First-principles data

Q: What does r2SCAN give for WGeSi [Fmm2]?
A: The electronic density of states near the Fermi level (within about 0.4 eV) is 0.163 states/eV per atom.